Simulation summary

According to LDA, In2CaO4 (space group #139) has an orientationally averaged effective hole mass (harmonic average) of 1.560 mₑ.
At the OFR2 level, MgGeO3 (space group P21/m) (at 1 GPa) shows an orientationally averaged effective hole mass (harmonic average) of 3.377 mₑ.
At the WC level, CsKH2Cl4 (space group I422) (remark: doubtful) shows an orientationally averaged effective hole mass (harmonic average) of 1.505 mₑ.
According to WC, LaCsSeTe (space group R3m) has an orientationally averaged effective hole mass (harmonic average) of 0.566 mₑ.